Computed values

## trigonal PtS2 (space group P-3m1, No. 164), 2D sheet, 4-layer
LDA results
remark: doubtful: the gap is so narrow that the bands may be inverted
harmonic mean of the directional hole effective masses: 1.883 mₑ

## monoclinic Sn3HfS8 (space group Cm, No. 8), V_S⁰ center (site 1 of 8), 24-atom simulation cell, with respect to the elemental phases
r²SCAN results
remark: doubtful: it includes the strain energy of another functional's geometry
defect formation enthalpy ΔHf: 1.87 eV

## monoclinic PbSnPd4Ge2 (space group Cc, No. 9)
r²SCAN results
remark: doubtful: it includes the strain energy of another functional's geometry
ΔEf: -0.41 eV atom⁻¹

## rutile SnO2, (001) face, 6.4 Å slab
HSE06@PBE results
calculated band-gap energy: 2.43 eV
expt.: bulk SnO2 (P42/mnm): band gap 3.5 eV (approximate)